formula & space group & case & theory & remark & result \\
\hline
Al3Cu2 & P-3m1, #164 & biaxially strained by -1.6% in the (10-10) plane & DFT-r2SCAN & - & V/N 14.2 A^3/atom \\
Li2GeTe3 & Cc, #9 & - & DFT-HSE06 & - & electron effective mass 0.50 m_0 \\
NdSb2O4Cl & P4/mmm, #123 & - & MACE-MPA-0 (machine-learned potential) & without LO-TO splitting & top zone-centre optical mode 526 cm⁻¹ \\
Zn3Co2Ti & Cmmm, #65 & - & BEEF-vdW & - & net magnetic moment μ 0.23 μ_B/atom \\
Fe2MnSiGe & Pmma, #51 & - & DFT-HSE06 & - & electronic density of states near the Fermi level (within about 0.4 eV) 0.364 states/eV per atom; spin polarization near EF -32.43 %; highest spin moment of any atom 3.776 μ_B \\
Al6NiRhCo4 & Imm2, #44 & - & DFT-r2SCAN & - & net magnetic moment μ 0.19 μ_B/atom \\
WCrZr10 & P-1, #2 & biaxially strained by -1.6% in the (001) plane & PBEsol+DMFT & - & largest paramagnetic-state d-shell local moment at long times 0.850 μ_B; largest instantaneous d-shell moment m_inst 2.143 μ_B; quasiparticle mass renormalisation 1.109 \\
VTaGe & Imma, #74 & -1.6% axial strain in the [100] direction & DFT-HSE06 & - & V/N 14.8 A^3/atom \\